{"compound": "cubic ScNbF6", "space_group": "Fm-3m, No. 225", "method": "r²SCAN", "maximum local magnetic moment [μ_B]": 0.99, "magnetic polarization J [T]": 0.00}
{"compound": "orthorhombic CdMn2O3", "space_group": "Imm2, No. 44", "method": "r2SCAN+U", "maximum local magnetic moment [μ_B]": 4.01, "magnetic polarization J [T]": 0.00, "E(lowest non-FM order) − E(FM) [meV per magnetic atom]": -91.4}
{"compound": "YPaPt2", "space_group": "Fm-3m", "method": "r²SCAN", "maximum local magnetic moment [μ_B]": 0.77, "magnetic polarization J [T]": 0.15, "absolute value of the spin polarization at EF [%]": 22, "E(lowest non-FM order) − E(FM) [meV per magnetic atom]": 21}
{"compound": "CuVF7", "space_group": "P21/m", "method": "r2SCAN+U", "maximum local magnetic moment [μ_B]": 0.72, "magnetic polarization J [T]": 0.00, "E(lowest non-FM order) − E(FM) [meV per magnetic atom]": -119}
{"compound": "tetragonal VF2", "space_group": "I41/amd, No. 141", "method": "r²SCAN", "maximum local magnetic moment [μ_B]": 2.25, "magnetic polarization J [T]": 0.00, "E(lowest non-FM order) − E(FM) [meV per magnetic atom]": -31}
{"compound": "Li13Cr5O18", "space_group": "Cm", "method": "r2SCAN+U+rVV10", "remark": "the magnetic order is undecided", "maximum local magnetic moment [μ_B]": 1.51, "magnetic polarization J [T]": 0.22, "E(lowest non-FM order) − E(FM) [meV per magnetic atom]": 0.0}
{"compound": "KPdZr2Te6", "space_group": "R-3", "method": "r2SCAN+rVV10", "remark": "the magnetic order is undecided", "maximum local magnetic moment [μ_B]": 0.30, "magnetic polarization J [T]": 0.03, "absolute value of the spin polarization at EF [%]": 66, "E(lowest non-FM order) − E(FM) [meV per magnetic atom]": -0.2}
{"compound": "trigonal Gd2CF2", "space_group": "P-3m1, No. 164", "method": "r2SCAN+rVV10", "maximum local magnetic moment [μ_B]": 6.91, "magnetic polarization J [T]": 0.00, "E(lowest non-FM order) − E(FM) [meV per magnetic atom]": -4}
{"compound": "Na2Co2S2Cl", "space_group": "I4/mmm", "method": "r2SCAN+rVV10", "remark": "the magnetic order is undecided", "maximum local magnetic moment [μ_B]": 2.18, "magnetic polarization J [T]": 0.47, "absolute value of the spin polarization at EF [%]": 99, "E(lowest non-FM order) − E(FM) [meV per magnetic atom]": 1}
{"compound": "tetragonal NaLaSb", "space_group": "P4/nmm, No. 129", "method": "r²SCAN", "remark": "the magnetic order is undecided", "maximum local magnetic moment [μ_B]": 0.17, "magnetic polarization J [T]": 0.00, "absolute value of the spin polarization at EF [%]": 0.0, "E(lowest non-FM order) − E(FM) [meV per magnetic atom]": -3}
{"compound": "FeSbO3", "space_group": "Pcca", "method": "r²SCAN", "maximum local magnetic moment [μ_B]": 3.54, "magnetic polarization J [T]": 0.00, "E(lowest non-FM order) − E(FM) [meV per magnetic atom]": -324}
{"compound": "tetragonal ZnMnCl4", "space_group": "I-4, No. 82", "method": "r2SCAN+U+rVV10", "remark": "the magnetic order is undecided", "maximum local magnetic moment [μ_B]": 4.35, "magnetic polarization J [T]": 0.00, "E(lowest non-FM order) − E(FM) [meV per magnetic atom]": 0.0}
{"compound": "monoclinic Mn3Fe5As4", "space_group": "Pm, No. 6", "method": "r²SCAN", "maximum local magnetic moment [μ_B]": 3.89, "magnetic polarization J [T]": 0.08, "absolute value of the spin polarization at EF [%]": 3, "E(lowest non-FM order) − E(FM) [meV per magnetic atom]": -28}
{"compound": "LaCrIrO6", "space_group": "P312", "method": "r²SCAN", "maximum local magnetic moment [μ_B]": 2.04, "magnetic polarization J [T]": 0.00, "E(lowest non-FM order) − E(FM) [meV per magnetic atom]": -271}
{"compound": "tetragonal CrGeP2", "space_group": "I-42d, No. 122", "method": "PBE", "maximum local magnetic moment [μ_B]": 2.65, "magnetic polarization J [T]": 0.00, "absolute value of the spin polarization at EF [%]": 0.0, "E(lowest non-FM order) − E(FM) [meV per magnetic atom]": -61}
{"compound": "trigonal Be2FeN2", "space_group": "P-3m1, No. 164", "method": "r²SCAN", "maximum local magnetic moment [μ_B]": 3.42, "magnetic polarization J [T]": 0.00, "absolute value of the spin polarization at EF [%]": 0.0, "E(lowest non-FM order) − E(FM) [meV per magnetic atom]": -34}
{"compound": "GdZnI5", "space_group": "C2/c", "method": "r²SCAN", "remark": "the magnetic order is undecided", "maximum local magnetic moment [μ_B]": 7.01, "magnetic polarization J [T]": 0.00, "E(lowest non-FM order) − E(FM) [meV per magnetic atom]": 0.0}
{"compound": "tetragonal Mn9Ga7Ge4", "space_group": "P4mm, No. 99", "method": "r²SCAN", "maximum local magnetic moment [μ_B]": 3.59, "magnetic polarization J [T]": 0.16, "absolute value of the spin polarization at EF [%]": 15, "E(lowest non-FM order) − E(FM) [meV per magnetic atom]": -73}
{"compound": "rhombohedral Fe4O3Br6", "space_group": "R3m, No. 160", "method": "PBE", "maximum local magnetic moment [μ_B]": 3.06, "magnetic polarization J [T]": 0.23}
{"compound": "tetragonal Fe8Co7Rh3", "space_group": "P4/mbm, No. 127", "method": "r²SCAN", "maximum local magnetic moment [μ_B]": 3.16, "magnetic polarization J [T]": 2.16, "absolute value of the spin polarization at EF [%]": 50, "E(lowest non-FM order) − E(FM) [meV per magnetic atom]": 135}
{"compound": "Co4Pt3Sn", "space_group": "P-4m2", "method": "r²SCAN", "maximum local magnetic moment [μ_B]": 2.13, "magnetic polarization J [T]": 0.85, "absolute value of the spin polarization at EF [%]": 62, "E(lowest non-FM order) − E(FM) [meV per magnetic atom]": 22}
{"compound": "monoclinic K2V5O13", "space_group": "C2, No. 5", "method": "r2SCAN+U", "remark": "the magnetic order is undecided", "maximum local magnetic moment [μ_B]": 0.66, "magnetic polarization J [T]": 0.03, "E(lowest non-FM order) − E(FM) [meV per magnetic atom]": 0.0}
{"compound": "hexagonal U2Mn3Si", "space_group": "P63/mmc, No. 194", "method": "r²SCAN", "maximum local magnetic moment [μ_B]": 2.60, "magnetic polarization J [T]": 0.33, "absolute value of the spin polarization at EF [%]": 45}
{"compound": "hexagonal Mn3Ge", "space_group": "P63/mmc, No. 194", "measured": "ordered moment 2 μB (hexagonal, for Mn, neutron diffraction); Mn3Ge (D0_22, I4/mmm): saturation magnetisation 0.09 T (298 K)", "method": "PBE", "maximum local magnetic moment [μ_B]": 1.88, "magnetic polarization J [T]": 0.00, "absolute value of the spin polarization at EF [%]": 0.0, "E(lowest non-FM order) − E(FM) [meV per magnetic atom]": -73}
{"compound": "CaFe2OS2", "space_group": "Pmmn", "method": "r²SCAN", "maximum local magnetic moment [μ_B]": 3.10, "magnetic polarization J [T]": 0.00, "absolute value of the spin polarization at EF [%]": 0.0, "E(lowest non-FM order) − E(FM) [meV per magnetic atom]": -62}
{"compound": "orthorhombic CsNp2Se6", "space_group": "Immm, No. 71", "method": "r²SCAN", "maximum local magnetic moment [μ_B]": 3.45, "absolute value of the spin polarization at EF [%]": 100}
{"compound": "TiCo4P", "space_group": "R3m", "method": "PBE", "maximum local magnetic moment [μ_B]": 1.58, "magnetic polarization J [T]": 0.49, "absolute value of the spin polarization at EF [%]": 41, "E(lowest non-FM order) − E(FM) [meV per magnetic atom]": 25}
{"compound": "Co4Be3P", "space_group": "P1", "method": "r²SCAN", "maximum local magnetic moment [μ_B]": 1.22, "magnetic polarization J [T]": 0.00, "absolute value of the spin polarization at EF [%]": 0.0, "E(lowest non-FM order) − E(FM) [meV per magnetic atom]": -5}
{"compound": "orthorhombic K3CuO3", "space_group": "Cmcm, No. 63", "method": "r²SCAN", "maximum local magnetic moment [μ_B]": 0.78, "magnetic polarization J [T]": 0.00, "E(lowest non-FM order) − E(FM) [meV per magnetic atom]": -2}
{"compound": "monoclinic SrCrTeO6", "space_group": "C2/c, No. 15", "method": "r2SCAN+U+rVV10", "maximum local magnetic moment [μ_B]": 1.68, "magnetic polarization J [T]": 0.00, "E(lowest non-FM order) − E(FM) [meV per magnetic atom]": -2}
{"compound": "orthorhombic AgMgVF6", "space_group": "Imma, No. 74", "method": "r²SCAN", "maximum local magnetic moment [μ_B]": 1.52, "magnetic polarization J [T]": 0.00, "E(lowest non-FM order) − E(FM) [meV per magnetic atom]": -2}
{"compound": "tetragonal CsRb2MnO4", "space_group": "I-42m, No. 121", "method": "r2SCAN+U", "maximum local magnetic moment [μ_B]": 1.57, "magnetic polarization J [T]": 0.00, "E(lowest non-FM order) − E(FM) [meV per magnetic atom]": 0.0}